First-principles data

Within DFT-r2SCAN, NbNCl (Pmmn, no. 59) is found to have a magnetic moment of 0.00 Bohr magnetons per atom.

Within DFT-r2SCAN, Y₃NaSe₄ (Cmmm, no. 65) is found to have a magnetic moment of 0.00 Bohr magnetons per atom.

Within DFT-r2SCAN, LiNb3O8 (P21/c) is found to have a magnetic moment of 0.00 Bohr magnetons per atom.

TiNbTe4 (P2/c) was studied in r²SCAN+rVV10 (remark: the magnetic order is undecided), where its magnetic moment equals 0.13 Bohr magnetons per atom.

HgK₂Cl₄ (Cmmm, no. 65) was studied in r²SCAN+rVV10, where its magnetic moment equals 0.00 Bohr magnetons per atom.

Ir₃Mg₂Dy (P3̄m1, no. 164) was studied in DFT-PBEsol (remark: 4f moments left out), where its magnetic moment equals 0.00 Bohr magnetons per atom.

Within r²SCAN+U, Fe₂F₉ (R32, no. 155) (remark: the magnetic order is undecided) is found to have a magnetic moment of 0.64 Bohr magnetons per atom.

Within DFT-r2SCAN, Ra2GeO4 (Pnma) is found to have a magnetic moment of 0.00 Bohr magnetons per atom.